Computed values

ZrWSi4 [Amm2, no. 38] by PET-OMat-S (machine-learned potential) → wavenumber of the lowest-lying optical phonon at the Brillouin zone centre (negative if imaginary) 68.05 cm⁻¹
BaSrZr2O6 [Pmm2, no. 25], uniaxial strain ε = -0.5% along [010] by DFT (PBEsol) → a-axis length 4.160 Å, b lattice parameter 8.264 Å, c-axis length 4.178 Å, mass density 5.821 g/cm³, mean NN distance 2.208 Å, shortest Sr–neighbor distance in the first coordination shell 2.721 Å
HfSnGe2O8 [I-4, no. 82], uniaxial strain ε = +0.8% along [001] by DFT (PBEsol) → average volume per atom 10.4 A^3/atom
Sn3GeSi2 [P3m1, no. 156], biaxially strained by +1% in the (10-10) plane, cell otherwise fixed by HSE03 (remark: doubtful: the gap is so narrow that the bands may be crossed or inverted) → calculated E_g^dir 0.105 eV
W2ZnAl [P4/mmm, no. 123] by DFT (PBEsol) → average volume per atom 14.9 A^3/atom
zircon-type hafnium orthosilicate, sheared by +3.38% between the [100] and [001] axes by PET-OMat-S (machine-learned potential) → total energy per atom referenced to zero strain 4.290 meV per atom, shear stress 3.669 GPa
Mo2SeTe3 [P3m1] by DFT-LDA → hole eff. mass (directional harmonic avg.) 1.762 m_0
MgSnO3 [R32] by MACE-MPA-0 (machine-learned potential) → average volume per atom 11.6 A^3/atom
ZrSiC2 [P3m1] by PET-OMat-S (machine-learned potential) → elastic constant C44 9.56 GPa, VRH Poisson's ratio 0.379
GeC3O8 [C2], +1% uniaxial strain along [100] by DFT (PBEsol) → calculated E_g 4.19 eV
SrCaZr2O6 [P4/mmm] by MACE-MPA-0 (machine-learned potential) (remark: without LO-TO splitting) → maximum zone-center phonon frequency (no LO-TO splitting) 798 cm⁻¹
Sc5InN6 [P4/mmm] by PET-MAD-S 1.6 (machine-learned potential) (remark: without LO-TO splitting) → maximum zone-center phonon frequency (no LO-TO splitting) 630 cm⁻¹
Al4Se3Te3 [P2/m] by PBE+D3(BJ) → mean density of states in a window of roughly ±0.2 eV centred on E_F 0.174 states/eV per atom
Ni3Fe [I4/mmm, no. 139], -2.4% isotropic strain within the (001) plane by DFT (PBEsol) → a-axis length 3.401 Å, c-axis length 7.162 Å, mass density 9.299 g/cm³, mean NN distance 2.405 Å, shortest Ni–neighbor distance in the first coordination shell 2.405 Å, longest Ni bond length in the first coordination shell 2.469 Å
TaVC [P3m1, no. 156] by PET-OMat-S (machine-learned potential) → elastic constant C44 72.59 GPa, VRH Poisson's ratio 0.312, longitudinal sound velocity v_l (polycrystalline) 5.663 km/s, transverse wave speed c_T in a polycrystalline solid 2.959 km/s, θ_D from elastic constants 425.0 K
BaCaLaAsO6 [F-43m] by HSE06@PBE → calculated E_g 5.19 eV
h-boron nitride [P63/mmc, no. 194], +0.75% isotropic strain within the (0001) plane by rev-vdW-DF2 → total energy per atom referenced to zero strain 3.190 meV per atom, average in-plane stress (σ_xx + σ_yy)/2 (tensile > 0) 7.814 GPa
Pd2Ni2GeSi3 [Pm, no. 6] by DFT (PBE) → mean density of states in a window of roughly ±0.2 eV centred on E_F 0.302 states/eV per atom
GaAl2B3P6 [P3m1, no. 156] by DFT (PBEsol) → G_H 71.97 GPa, VRH-averaged elastic modulus E 177.2 GPa, elastic constant C11 206.2 GPa, elastic constant C12 49.65 GPa, elastic constant C13 46.26 GPa
Zr3Fe3SnSi5 [Immm, no. 71] by DFT (PBE) → net magnetic moment μ 0.00 μB/atom
RuNi3Si8 [C2/m, no. 12] by PET-OMat-S (machine-learned potential) → G_H 41.08 GPa, VRH-averaged elastic modulus E 113.4 GPa, VRH Poisson's ratio 0.380, longitudinal sound velocity v_l (polycrystalline) 6.498 km/s, transverse wave speed c_T in a polycrystalline solid 2.855 km/s, θ_D from elastic constants 400.3 K
MoNb [P4/mmm, no. 123] by WC (remark: doubtful) → mean density of states in a window of roughly ±0.2 eV centred on E_F 0.667 states/eV per atom, average v_F 7.080 10⁵ m/s
HfTi3O8 [Cm, no. 8], -2.4% isotropic strain within the (001) plane by DFT (PBEsol) → a-axis length 12.13 Å, b lattice parameter 3.707 Å, c-axis length 6.747 Å, mass density 5.136 g/cm³, mean NN distance 1.857 Å, shortest Ti–neighbor distance in the first coordination shell 1.741 Å
ScInN2 [R-3m], +2% biaxial strain in the (0001) plane, other dimensions held by DFT (PBE) (remark: doubtful) → static dielectric constant ε_0 67.9